* orthorhombic BaTmCuS3 [Pnma, orthorhombic]: DFT-r2SCAN shear modulus 29 GPa, Young's modulus 74 GPa
* monoclinic Sn(SO4)F2 [P2_1/c, monoclinic]: r2SCAN+rVV10 shear modulus 21 GPa, Young's modulus 52 GPa